- AgSnGaF6 (P312), at 10 GPa: PBEsol lowest optical phonon at the zone centre (negative if imaginary) -106.7 cm⁻¹, mean electronic relative permittivity 3.478, long-wavelength refractive index (mean over directions) 1.865
- Cd3SnTe4 (#166), using the Pb3SnTe4 cell parameters: r²SCAN lowest optical phonon at the zone centre (negative if imaginary) -57.32 cm⁻¹